{"formula": "Mg2SiO4", "sg": "P-3m1", "case": "As substituting for Si, 1 in 6", "xc": "mBEEF", "net spin moment of the cell [μB]": 1, "largest spin moment on one atom [μB]": 0.278}